Calculations on the etch step (*O)SiF3 + CH3F(g) → *OCH3 + SiF4(g) (CH3F breaking the last Si-O back bond; once the site has reacted with 2 HF) on amorphous SiO2 with 4.1 OH per nm² (at the Si that starts bonded to F at 1.56, F at 1.57, F at 1.57 and O at 1.60 Å, whose 1.60 Å bond breaks, 1.45 nm² cell) with RPBE//r2SCAN+rVV10 (remark: not checked against measurements; one patch of a glass that a learned potential made; one site of one small amorphous model; the surface is metastable, as it has a lower form) yield a ΔE<sub>ads</sub> prior to reaction (< 0 when bound) of 0.10 eV, a ΣE(isolated products) − ΣE(isolated reactants) of -0.12 eV, a reaction energy from separated reactants to separated products at the most favorable site found of -0.27 eV and a final-state energy relative to the separated reactants (products still adsorbed) of 0.26 eV.

With r2SCAN+rVV10//rev-vdW-DF2, we obtain for Ru(CH3C(O)CC(CH3)O)(acac)2 adsorbed on Ru/Si-terminated CsCl-type RuSi(110) (acac: acetylacetonate) (remark: the same calculation in rev-vdW-DF2 missed its lab check) a formation energy referenced to solid Ru and gas-phase CH<sub>4</sub>, H<sub>2</sub>O and H<sub>2</sub> of 16.52 eV.

With HSE06 on r2SCAN+rVV10 geometries, we obtain for polar orthorhombic (Pca21) ZrO2 with Ba on 6.25% of the cation sites and compensating vacancies on 3.12% of the O sites ((001) film at 0% biaxial strain, one quasi-random Zr30Ba2O62 cell) (remark: not checked against measurements) a calculated E<sub>g</sub> (counting any defect levels) of 5.21 eV.

Calculations on gaseous Sn(OtBu)2 with ωB97M-V//PBE0-D3(BJ) yield an electronic ground-state spin multiplicity of 1.

Calculations on the (411) twin boundary in MoSi<sub>2</sub> with the C11b structure with r2SCAN + Landauer transport (remark: this method missed its lab check on pure metals' clean boundaries; may not be converged; sensitive to the cell, as the crystal has few channels) yield a resistance–area product (RA) of 36.9 fΩ m², a mean electron reflection probability of 80.8 % and a Landauer conductance per unit area of 0.02188 ×10¹⁵ S/m².

With a collision-limit estimate on ωB97M(2)//PBE0-D3(BJ) with Lindemann falloff, we obtain for the gas-phase reaction CH3CH2CHCH2 → CH2CHCH2 + CH3 (remark: not checked against measurements) a log10 of an upper bound on the rate constant in s⁻¹ at 300 °C, in 100 Pa of N<sub>2</sub> of -10.7.

With LAK ΔSCF on r2SCAN geometries, we obtain for a Zn atom (neighbours O at 1.98, 1.99 and 2.01 Å; H at 1.61 Å; nearest metal In at 2.77 Å; 1.61 Å from the defect) at interstitial H (charge -1; as H on metal; nearest metals Zn at 1.6 Å, In at 1.8 Å, In at 3.0 Å, Ga at 3.2 Å and In at 3.2 Å) in amorphous phase of In-Ga-Zn-O with 4:1:1 cation stoichiometry (remark: not checked against measurements; a learned potential made the glass; usually not the lowest form at this charge; without the cell's charged background, about 0.2 eV higher per unit of positive charge) a Zn 2p chemical shift in binding energy, referenced to the average of all Zn sites in the defect-free film of -0.15 eV.

Calculations on amorphous indium zinc oxide (2:1 In:Zn) with one O replaced by N (at an O site originally bonded to In at 2.04 Å, In at 2.05 Å, In at 2.11 Å) with DFT-r2SCAN (remark: a learned potential made the glass; not checked against measurements, and a related check on crystals missed; a single hole may be bound too weakly; one site in one model; includes a lasting rearrangement of the glass) yield a correlation energy U of 0.20 eV.

Calculations on the decomposition of chemisorbed or physisorbed CH<sub>2</sub>CC to surface-bound CHCC and H on Al/Ni-terminated NiAl(110) with optB88-vdW//rev-vdW-DF2 (remark: the same calculation in rev-vdW-DF2 missed its lab check) yield an activation energy (E<sub>a</sub>) relative to the adsorbed reactant state of 1.30 eV.

Calculations on the reaction Hf(OtBu)4 → C16H35HfO4* + H* (by C-H scission; Hf(OtBu)4 = tetrakis(tert-butoxo)hafnium) at a full inhibitor layer of 3-hexyne (bound by hexyne → C6H9* + ½ H2; 3.4 per nm²), less one molecule per cell, on clean W(110) (1.48 nm² cell, gas at 10 Pa) with transition-state theory on r2SCAN+rVV10 (remark: not checked against measurements; an unconfirmed saddle; assumes that the H is carried off; with estimated vibrations) yield a log10 of the site-normalised net rate (s⁻¹) at 150 °C, parallel reactions not considered of -4.9, a log10 of the site-normalised net rate (s⁻¹) at 250 °C, parallel reactions not considered of -5.4 and a log10 of the site-normalised net rate (s⁻¹) at 350 °C, parallel reactions not considered of -5.7.

With ωB97M-V//r2SCAN+rVV10, we obtain for the reaction O-H* + HfCp2Cl2 → O-Hf(C5H5)Cl2* + CpH (HfCp2Cl2 = dichlorobis(cyclopentadienyl)hafnium) on amorphous HfO2 with 6.7 OH per nm² (1.19 nm² cell) (remark: not checked against measurements; one patch of a glass that a learned potential made) an E(adsorbed products) − E(separated reactants) of -1.84 eV, a ΔE<sub>r</sub> for non-interacting reactants going to non-interacting products of -1.41 eV and an energy of desorption of the volatile product of 0.42 eV.

With HISS + one-dimensional multiphonon theory with HSE06 coupling, we obtain for N on Al's site in wurtzite AlN [P63mc] (net spin 1 μB at charge +1 and 0 μB at charge 0) (remark: from an extrapolated curve; such values missed their lab check badly, and real capture can be far faster) a σ<sub>p</sub> (direct multiphonon, 300 K, q = 0) of 3.2e-16 cm².